{"formula": "Sc4AgZn", "sg": "P4/mmm", "case": "(101) surface, 9.4 Å film", "xc": "r2SCAN+SOC", "surface energy [J/m2]": 1.5}
{"formula": "IrIn(100) slab", "sg": "C2/m, #12", "case": "17.4 Å film", "xc": "PET-MAD-S 1.6 (machine-learned potential)", "remark": "doubtful: the cells may differ in a second way, such as a distortion that only some of them made, so their differences needn't come from the stated change", "surface energy [J/m2]": 1.7}
{"formula": "Sr2NF(001) slab", "sg": "Fd-3m, #227", "case": "13.2 Å film", "xc": "SevenNet-l3i5 (machine-learned potential)", "surface energy [J/m2]": 0.4}
{"formula": "Mg5Rh4Ga2(001) slab", "sg": "P-1, #2", "case": "22.4 Å film", "xc": "LDA", "remark": "doubtful: it includes the strain energy of another functional's geometry", "surface energy [J/m2]": 1.9}